Simulation summary

Q: What does RPBE//rev-vdW-DF2 give for the reaction PhMe* + O* → cyclo[C(CH2)CHCHCHCHCH]* + OH* on Mo(110) (remark: not checked against measurements)?
A: The reaction energy (each species adsorbed separately) is 0.58 eV.